DFT results

| Compound | System | Theory | Remark | Bader effective charge of iridium in the ground state [e] | Bader charge on Ir in the core-hole state, including the charge of the hole [e] | Full span of initial-state Ir 4f7/2 XPS shifts within the set of like atoms (highest − lowest) [eV] |
|---|---|---|---|---|---|---|
| (2×2)-O_fcc/Ir(111) at θ_O = 0.25 | surface Ir atom (bonded to 9 Ir, and to O of the adsorbate; 1.2 Å below the adsorbate-free surface's top heavy atom; one of 2 alike) beside intact adsorbed SO2, at a coverage of 0.98/nm² | r2SCAN on r2SCAN+rVV10 geometries | a bond of the surface opens | 0.21 | 0.03 | 0.23 |